Calculated properties

Calculations on Si on Ga's site with added H near the interface of Si3N4 on the polar faces of Al0.25Ga0.75N (3.2 Å inside Al<sub>0.25</sub>Ga<sub>0.75</sub>N from interface 1, where its (0001) metal face meets Si<sub>3</sub>N<sub>4</sub>) with HSE (remark: one site in one model; the passivant doesn't stay bonded at the defect; its depth differs with its charge; this method missed its lab check) yield an A<sub>iso</sub>(69Ga) of the atom with the highest spin population, q = +1 of 2611.0 MHz.

With HSE, we obtain for an N vacancy with added 2 H near the interface of SiO2 on the polar faces of GaN (1.3 Å into the GaN from interface 1, the Ga face, (0001), of GaN against SiO2) (remark: one site in one model; this method missed its lab check) an A<sub>iso</sub>(69Ga) of the atom with the highest spin population, q = 0 of 1440.5 MHz.

With HSE, we obtain for interstitial C near the interface of amorphous HfO2 on amorphous InGaZn4O7 (4.5 Å into the amorphous InGaZn4O7 from interface 2, bonded to 3 O at charge +4, bonded to 1 Ga + 2 O at charge +2) (remark: one site in one model; the defect moves or rebonds away from this site; this method missed its lab check) an A<sub>iso</sub>(69Ga) of the atom with the highest spin population, q = +3 of 3259.0 MHz.

Calculations on near-interface N vacancy in Al<sub>2</sub>SiO<sub>5</sub>/GaN(0001) (GaN side of interface 2, the N-face (000-1) of GaN facing Al<sub>2</sub>SiO<sub>5</sub>, 0.8 Å in, 3 Ga and 1 Si neighbours) with HSE (remark: one site in one model; this method missed its lab check) yield an A<sub>iso</sub>(69Ga) of the atom with the highest spin population, q = +2 of 398.0 MHz.

With HSE, we obtain for an N vacancy near the interface of SiO<sub>2</sub> on polar Al<sub>0.25</sub>Ga<sub>0.75</sub>N surfaces (Al<sub>0.25</sub>Ga<sub>0.75</sub>N side of interface 2, the N-face (000-1) of Al<sub>0.25</sub>Ga<sub>0.75</sub>N facing SiO<sub>2</sub>, 3.2 Å in, 2 Al and 2 Ga neighbours) (remark: one site in one model; this method missed its lab check) an A<sub>iso</sub>(69Ga) of the atom with the highest spin population, q = +2 of 365.6 MHz.